{"compound": "wurtzite AlN", "space_group": "#186", "system": "complex of lithium at the aluminum position and a nitrogen monovacancy (LiAl–VN), charge +2, spin 1/2, about Cs symmetry, nucleus: Al with 4 N at 1.89 to 1.90 Å, 2.87 Å from the atom with the most spin", "method": "DD-PBE0 on HSE06 geometries", "remark": "the isotropic part lacks core polarization", "a_iso(²⁷Al) [MHz]": 8.23, "²⁷Al dipolar hyperfine coupling b (A_∥ = a_iso + 2b) [MHz]": 0.43}
{"compound": "α-Al2O3", "system": "interstitial cobalt atom (Co_i), charge +2, spin 3/2, about Ci symmetry, nucleus: Al with 6 O at 1.83 to 2.03 Å, 3.7 Å from the atom with the most spin, mean of 2 alike", "method": "r2SCAN on HSE06 geometries", "remark": "the isotropic part lacks core polarization", "a_iso(²⁷Al) [MHz]": 1.28, "²⁷Al dipolar hyperfine coupling b (A_∥ = a_iso + 2b) [MHz]": 0.49}